DFT results

Q: What does r2SCAN + one-dimensional multiphonon theory with HSE06 coupling give for the Ge_Si–N_i center in diamond cubic Si (N↑ − N↓ equivalent to 1 μB at q = 0 and 0 μB at q = -1, higher-lying local minimum at q = 0) (remark: from an extrapolated curve; other routes probably dominate; such values missed their lab check badly, and real capture can be far faster)?
A: The σ_p(T = 300 K) for direct multiphonon capture of a hole at a defect of charge -1 is 6.5e-14 cm².

Q: What does DD-r2SCAN give for the H_i–O_i center in zinc blende Si0.5Ge0.5 (chemically ordered alloy, total spin moment of 0 μ_B in the +1 charge state and 1 μ_B in the 0 charge state, with the +1 state in a metastable geometry) (remark: one charge is never the lowest (negative U); such values missed their lab check)?
A: The vertical optical emission energy, conduction band to defect, charge +1 before capture is 0.21 eV and the vertical valence-band-to-defect transition energy, initial charge +1 is 0.89 eV.

Task: estimate the DFT (r2SCAN) result for the Cl_Se–Re_W center in 2H-WSe2 (#194) (2H polytype, at the measured lattice, charge 0, atom: Re with 5 Se at 2.44 to 2.51 Å and 1 Cl at 3.15 Å, part of the defect).
Answer: Re Bader charge q (ground state) 0.53 e

Q: What does r2SCAN+rVV10 on r2SCAN geometries give for one impact of a neutral 15 eV Ar atom on monolayer graphene in vacuum (incident along the normal, aimed at a point 0.1 Å from the highest C atom, on a line that passes 0.10 Å from C at the top and 1.36 Å from C at the top, slab at 0 K, at the moment of the greatest force on the projectile) (remark: not checked against measurements; one trajectory, not a mean)?
A: The potential energy change ΔE_pot from the resting slab and far-off projectile is 8.30 eV.